## tetragonal Ni2Al3 (I4/mmm)
r2SCAN meta-GGA results
atomic volume: 12.5 Å3/atom

## rhombohedral Ba3ZnSe4 (R-3c), [0001] axis strained uniaxially by +1.6%
WC results
atomic volume: 31.8 Å3/atom